DFT results

Q: What does HSE06 on r²SCAN geometries give for an In atom (neighbours O at 2.05, 2.05, 2.11, 2.17 and 2.38 Å; nearest metal In at 3.16 Å; 3.01 Å from the defect) at an O vacancy (charge +1; the missing O was bonded to 3 In; nearest metals In at 2.2 Å, In at 2.3 Å, In at 3.0 Å, Zn at 3.2 Å and In at 3.7 Å) in low-density a-InGaZnO4 model with ρ = 4.75 g·cm⁻³ (remark: not checked against measurements; a learned potential made the glass; this method's Ga and In couplings were 30 to 70% too small in two measured radicals; the isotropic part lacks core polarization; this form is never the stable one in HSE06)?
A: The isotropic ¹¹⁵In hyperfine coupling is 243 MHz, the principal ¹¹⁵In hyperfine value (smallest in size) is 242 MHz, the principal ¹¹⁵In hyperfine value (middle in size) is 243 MHz and the principal ¹¹⁵In hyperfine value (largest in size) is 245 MHz.